Simulation summary

## an O vacancy with added H near the interface of amorphous Al2O3 on amorphous InGaZn4O7, 1.9 Å into the amorphous Al2O3 from interface 1
HISS results
remark: one site in one model; one charge is only metastable; the passivant doesn't stay bonded at the defect; the same calculation in HSE06 missed its lab check
ε(+3/+1) − E_VBM, a-InGaZn4O7: 3.50 eV

## Ga on Hf's site near the interface of amorphous HfO2 on amorphous InGaZn4O7, 3.8 Å into the amorphous HfO2 from interface 1, at a site bonded to 7 O
HSE06 results
remark: one site in one model; a metastable level; includes a wider rearrangement of the stack; not converged with the cell's size; its depth differs with its charge; this method missed its lab check
ε(+1/0) − E_VBM, a-InGaZn4O7: 2.05 eV
CTL (+1/0) depth below the a-InGaZn4O7 CBM: 0.43 eV
ε(+1/0) − E_VBM, a-HfO2: 1.86 eV
CTL (+1/0) depth below the a-HfO2 CBM: 3.69 eV
ε(0/-1) − E_VBM, a-InGaZn4O7: 1.19 eV
CTL (0/-1) depth below the a-InGaZn4O7 CBM: 1.28 eV